Computed values

- Sb2Te2S in R-3m: G0W0@r2SCAN theoretical target G0W0 bandgap for the scissors-shifted spectrum 0.49 eV, theoretical G₀W₀ gap 0.49 eV
- trigonal NaNiIO6 in P312, element: O, hole: whole: r2SCAN, with a whole hole first inflection point of the O K-edge with a full core hole 529.4 eV, full-core-hole first-peak position in O 1s XAS 529.8 eV, O K-edge XANES first-peak cross section (full core hole) 0.893 Mb, position of the most intense feature in the oxygen K-edge spectrum calculated with a full 1s hole 530.9 eV
- rhombohedral Na2Pt3Ge in R-3m: r2SCAN meta-GGA enthalpy of formation -0.6 eV per atom
- monoclinic In4Se3S in Cm, temperature: 600, bands: hse06, carriers: holes, doping: 19: strained cells' stresses (r2SCAN+rVV10) longitudinal elastic stiffness given to AMSET 49 GPa
- BaCu3O4 in Cmmm: r2SCAN+U net spin moment 0.0 μB per atom
- tetragonal TaMo4(132) slab in I4/m: r2SCAN meta-GGA γ_surf 3.2 J m⁻²
- Sc6O5 in C2/m, (021) surface: r2SCAN meta-GGA γ_surf 1.4 J m⁻²
- monoclinic Y3Zr2N4 in C2/m: r2SCAN meta-GGA bulk modulus 161 GPa
- hexagonal HoPt4B in P6/mmm: r2SCAN meta-GGA D_calc 16.52 g/cm3, formation energy with respect to competing phases 46 meV per atom, density of states at the Fermi level 0.31 per eV per atom
- double perovskite Ca2InTaO6(001) slab: r2SCAN+rVV10 γ_surf 1.5 J m⁻²
- orthorhombic Sc2SbS in Pnma: the bands' velocities (r2SCAN, with PBEsol's spin-orbit correction) ħω_p (r2SCAN, incl. any SOC correction) 2.24 eV
- CuZn2AlTe4 in I-42m: a thermal average over PBEsol's bands (fitted to HSE06's) electron conductivity effective mass (HSE06) 0.144 m₀
- SrBi2Se4 in R-3m: derived from AMSET without the carriers' screening of phonons (r2SCAN's bands fitted to HSE06's, with spin-orbit coupling), and from the phonons' Boltzmann equation (r2SCAN+rVV10) dimensionless figure of merit at 600 K, optimised over electron concentration, with the phonon thermal conductivity scaled from 300 K 0.122
- monoclinic MgNiGe2O6 in C2/c: HSE06 hybrid DFT theoretical direct band gap 3.97 eV, theoretical band gap in the presence of spin-orbit coupling 3.79 eV
- cubic LuCu4In(211) slab in F-43m: r2SCAN meta-GGA γ_surf 1.7 J m⁻²
- monoclinic In5As3S3 in Cm: r2SCAN meta-GGA enthalpy of formation -0.5 eV per atom